Calculated properties

- Al (Fm-3m), complex of substitutional Ru_Al with off-centre F_Al, 108-atom host supercell: PBEsol on rescaled r2SCAN geometries (remark: the same calculation in r2SCAN missed its lab check on indium's pairs in Cu and Ag; may include binding to the vacancy beside F; may not be converged with the k-mesh) binding energy of the lowest-energy configuration found (positive = attractive) 0.121 eV
- Ru (P6_3/mmc, #194), pair of off-center substitutional F atoms on Ru sites, 96-site supercell, 2.34 Å apart, on lattice sites 2.65 Å apart, sharing no host neighbours, one F beside 2 Ru, one F beside 3 Ru: RPBE on rescaled r2SCAN geometries (remark: the same calculation in r2SCAN missed its lab check on indium's pairs in Cu and Ag; may include binding to the vacancy beside F) binding energy Eb (positive values indicate an attractive interaction) 1.330 eV
- Mo (Im-3m), complex of substitutional Ti_Mo with off-centre F_Mo, 108-atom host supercell: PBEsol on rescaled r2SCAN geometries (remark: the same calculation in r2SCAN missed its lab check on indium's pairs in Cu and Ag; may include binding to the vacancy beside F) binding energy of the lowest-energy configuration found (positive = attractive) 0.374 eV